Nb3Mo2Ru in P4/mmm, (116) surface by r²SCAN → γ$_{surf}$ 2.88 J m-2
KLi$_6$TaO$_6$ in R$\bar{3}$m, (12$\bar{3}$2) surface plane by r2SCAN+rVV10 → γ$_{surf}$ 1.02 J m-2
ScPd$_6$Si$_4$ in P$\bar{6}$m2, (10$\bar{1}$0) surface plane by r²SCAN → γ$_{surf}$ 1.45 J m-2
AgMoO$_2$(AsO$_4$) in Pnma, (0 1 2) surface plane by r²SCAN (remark: perhaps lowered by a distortion) → γ$_{surf}$ 0.54 J m-2